NiBSb₂ in P1̄
functional: r2SCAN+rVV10
net magnetic moment: 0.00 μB/atom

Cu2TaO4 in Cc
functional: r2SCAN+rVV10
net magnetic moment: 0.02 μB/atom